## brannerite-type ZnV2O6 in C2/m, V on Zn's site
HSE06 results
transition level above valence band (+3/+2): 1.50 eV
transition level below conduction band (+3/+2): 2.49 eV
transition level above valence band (+2/+1): 1.77 eV
transition level below conduction band (+2/+1): 2.22 eV
transition level above valence band (+1/0): 2.80 eV
transition level below conduction band (+1/0): 1.18 eV

## Br6Na2Pt in R-3
r2SCAN+rVV10 results
volume: 27.5 Å³ per atom